DFT results

optB88-vdW//rev-vdW-DF2 predicts that an adlayer of Cp on Si-terminated tetragonal WSi2(112) (surface cell area 1.66 nm²) (remark: not checked against measurements; the surface itself rearranges; at best metastable in rev-vdW-DF2; a forced packing, past saturation) has a mean reaction energy per adsorbate for forming the adlayer from CH4(g) and H2(g), at 5.4 nm⁻² of 5.76 eV.

optB88-vdW//rev-vdW-DF2 gives an adlayer of (CH3)3CN on Si-terminated hexagonal MoSi2(10-11) (1.78 nm² cell) (remark: not checked against measurements; the surface itself rearranges) a mean formation energy per adsorbate at 5.6 per nm², referenced to CH4(g), NH3(g) and H2(g) of 3.68 eV.

optB88-vdW//rev-vdW-DF2 gives CH3C* on Ir(111) (surface cell area 1.03 nm²) (remark: a forced packing, past saturation) a mean reaction energy per adsorbate for forming the adlayer from CH4(g) and H2(g), at 10.7 nm⁻² of 1.61 eV and a mean reaction energy per adsorbate for forming the adlayer from CH4(g) and H2(g), at 11.6 nm⁻² of 1.90 eV.

optB88-vdW//rev-vdW-DF2 gives an adlayer of Cp on Mo/N-terminated β-Mo2N(001) (surface cell area 1.62 nm²) (remark: not checked against measurements; a forced packing, past saturation; the program warned about an electronic state) a mean reaction energy per adsorbate for forming the adlayer from CH4(g) and H2(g), at 4.3 nm⁻² of 4.69 eV and a mean reaction energy per adsorbate for forming the adlayer from CH4(g) and H2(g), at 5.6 nm⁻² of 5.33 eV.

rev-vdW-DF2 gives an adlayer of CH2CHCH2 on Si-terminated CoSi2(111) (1.12 nm² cell) (remark: not checked against measurements; the surface itself rearranges; a forced packing, past saturation) a mean reaction energy per adsorbate for forming the adlayer from CH4(g) and H2(g), at 9.0 nm⁻² of 3.68 eV.

rev-vdW-DF2 gives atomic nitrogen overlayer on the tungsten (110) surface (surface cell area 1.14 nm²) (remark: the surface itself rearranges; a forced packing, past saturation) a mean reaction energy per adsorbate for forming the adlayer from N2(g), at 16.7 nm⁻² of -0.93 eV.

rev-vdW-DF2 gives BH* on Mo(111) (surface cell area 1.2 nm²) (remark: lies above a mixture of thinner and denser layers in rev-vdW-DF2) a mean reaction energy per adsorbate for forming the adlayer from BH3(g) and H2(g), at 2.5 nm⁻² of -2.15 eV.

RPBE//rev-vdW-DF2 gives an adlayer of TaCp on Si-terminated TaSi2(10-12) (2.04 nm² cell) (remark: not checked against measurements) a ΔEf per adsorbate at 0.5 nm^-2 vs. Ta(s), CH4(g), H2(g), mean of 4.70 eV, a ΔEf per adsorbate at 1.0 nm^-2 vs. Ta(s), CH4(g), H2(g), mean of 4.72 eV and a ΔEf per adsorbate at 1.5 nm^-2 vs. Ta(s), CH4(g), H2(g), mean of 4.94 eV.

RPBE//rev-vdW-DF2 predicts that the NH adlayer on the Si-terminated C49-TiSi2(021) surface (a < c < b) (surface cell area 1.36 nm²) (remark: not checked against measurements; the surface itself rearranges; a forced packing, past saturation) has a mean reaction energy per adsorbate for forming the adlayer from NH3(g) and H2(g), at 16.2 nm⁻² of 0.25 eV.

rev-vdW-DF2 predicts that the Si-terminated RhSi(011) surface (MnP type, axes b < a < c) with adsorbed C atoms (surface cell area 1.58 nm²) (remark: not checked against measurements) has a mean reaction energy per adsorbate for forming the adlayer from CH4(g) and H2(g), at 0.6 nm⁻² of 2.91 eV and a mean reaction energy per adsorbate for forming the adlayer from CH4(g) and H2(g), at 2.5 nm⁻² of 2.84 eV.

rev-vdW-DF2 predicts that the CH3O adlayer on the Si-terminated ZrSi2(021) surface (c < a < b) (surface cell area 0.92 nm²) (remark: not checked against measurements; the surface itself rearranges; at best metastable in rev-vdW-DF2; may be far too high, as forms that rebuild the surface were set aside) has a mean formation energy per adsorbate at 12.0 per nm², referenced to CH4(g), H2O(g) and H2(g) of 0.48 eV and a mean formation energy per adsorbate at 13.1 per nm², referenced to CH4(g), H2O(g) and H2(g) of 0.67 eV.

RPBE//rev-vdW-DF2 predicts that the OH* adlayer on TiSi(210) (Si termination, b < c < a) (surface cell area 0.97 nm²) (remark: not checked against measurements; the surface itself rearranges; lies above a mixture of thinner and denser layers in rev-vdW-DF2) has a mean reaction energy per adsorbate for forming the adlayer from H2O(g) and H2(g), at 14.4 nm⁻² of -0.37 eV.

optB88-vdW//rev-vdW-DF2 predicts that an adlayer of atomic Ru on Al-terminated RuAl(100) (1.07 nm² cell) (remark: not checked against measurements; lies above a mixture of thinner and denser layers in rev-vdW-DF2) has an E_form per adsorbate (mean, 3.7 nm⁻², μ_Ru = bulk Ru) of 1.15 eV, an E_form per adsorbate (mean, 5.6 nm⁻², μ_Ru = bulk Ru) of 1.07 eV, an E_form per adsorbate (mean, 7.4 nm⁻², μ_Ru = bulk Ru) of 1.00 eV, an E_form per adsorbate (mean, 9.3 nm⁻², μ_Ru = bulk Ru) of 0.91 eV, an E_form per adsorbate (mean, 14.9 nm⁻², μ_Ru = bulk Ru) of 0.66 eV and an E_form per adsorbate (mean, 18.6 nm⁻², μ_Ru = bulk Ru) of 0.56 eV.

r2SCAN+rVV10//rev-vdW-DF2 gives an adlayer of atomic Si on Si/Ti-terminated Ti5Si3(0001) (1.44 nm² cell) (remark: not checked against measurements; lies above a mixture of thinner and denser layers in rev-vdW-DF2; run without spin, with rev-vdW-DF2's change with spin added; the program warned about an electronic state) a mean reaction energy per adsorbate for forming the adlayer from SiH4(g) and H2(g), at 8.3 nm⁻² of -0.25 eV, a mean reaction energy per adsorbate for forming the adlayer from SiH4(g) and H2(g), at 10.4 nm⁻² of -0.24 eV and a mean reaction energy per adsorbate for forming the adlayer from SiH4(g) and H2(g), at 12.5 nm⁻² of -0.23 eV.

RPBE//rev-vdW-DF2 predicts that an adlayer of Me-amd on Ni-terminated δ-Ni2Si(100) (axes b < a < c) (1.05 nm² cell, Me-amd: N,N'-dimethylacetamidinate) (remark: not checked against measurements) has a mean formation energy per adsorbate at 1.0 per nm², referenced to CH4(g), NH3(g) and H2(g) of 4.87 eV, a mean formation energy per adsorbate at 1.9 per nm², referenced to CH4(g), NH3(g) and H2(g) of 4.97 eV, a mean formation energy per adsorbate at 2.9 per nm², referenced to CH4(g), NH3(g) and H2(g) of 5.08 eV and a mean formation energy per adsorbate at 3.8 per nm², referenced to CH4(g), NH3(g) and H2(g) of 5.60 eV.

r2SCAN+rVV10//rev-vdW-DF2 predicts that adsorbed CH3C on the Co/Si-terminated (100) surface of CoSi (surface cell area 1.17 nm²) (remark: not checked against measurements; the slab's lower magnetic state isn't used) has a mean reaction energy per adsorbate for forming the adlayer from CH4(g) and H2(g), at 0.9 nm⁻² of 1.88 eV, a mean reaction energy per adsorbate for forming the adlayer from CH4(g) and H2(g), at 5.1 nm⁻² of 1.99 eV, a mean reaction energy per adsorbate for forming the adlayer from CH4(g) and H2(g), at 6.0 nm⁻² of 2.22 eV, a mean reaction energy per adsorbate for forming the adlayer from CH4(g) and H2(g), at 6.8 nm⁻² of 2.33 eV and a mean reaction energy per adsorbate for forming the adlayer from CH4(g) and H2(g), at 7.7 nm⁻² of 2.42 eV.